DFT results

Mo2OBr2Cl4 (No. 2) by HSE06 -> computed Eg^dir 1.57 eV
Sr2CaSi2O7 (P-421m) by HSE06 -> computed Eg^dir 6.15 eV
NiTeO3 (R-3) by HSE06 -> computed Eg^dir 3.74 eV
Rb3Li3CdCoMnSe6 (No. 12) by HSE06 -> computed Eg^dir 2.31 eV
Zr2TiO6 (No. 141) by HSE06 -> computed Eg^dir 3.99 eV
SnReCl6 (No. 163) by HSE06 -> computed Eg^dir 2.22 eV
PrH3 (Imm2) by r²SCAN (remark: 4f levels left out) -> computed Eg^dir 1.52 eV
YAuF6 (No. 84) by r²SCAN -> computed Eg^dir 3.01 eV
La3O4F (R-3m) by r²SCAN -> computed Eg^dir 4.25 eV
Mg2AsBr (No. 122) by HSE06 -> computed Eg^dir 2.45 eV
vanadyl arsenate (VO(AsO4)) (No. 85) by HSE06 -> computed Eg^dir 3.86 eV
CoPtGa2O6 (No. 162) by r2SCAN+U -> computed Eg^dir 1.37 eV
BiSbCl8 (P-1) by HSE06 -> computed Eg^dir 3.06 eV
YScHfSe5 (No. 14) by r2SCAN+rVV10 -> computed Eg^dir 1.07 eV
Li5MgAl3TiF20 (Cmm2) by HSE06 -> computed Eg^dir 6.48 eV
zinc-blende MgSe (F-43m) by HSE06 -> computed Eg^dir 3.67 eV; vs measured: band gap = 4.05 eV (zinc blende, 300 K)